MoC (molybdenum monocarbide) (P-6m2, hexagonal), vacancy-mediated migration of nickel, on Mo's site, paired with a vacancy of Mo
functional: RPBE on r²SCAN geometries
remark: not checked against measurements
solute–vacancy binding enthalpy at 0 K (positive when the pair is bound): 0.42 eV

IrAl (Pm-3m, cubic), vacancy-mediated migration of zirconium, on Al's site, paired with a vacancy of Al
functional: optB86b-vdW on r²SCAN geometries
remark: not checked against measurements
solute–vacancy binding enthalpy at 0 K (positive when the pair is bound): 0.12 eV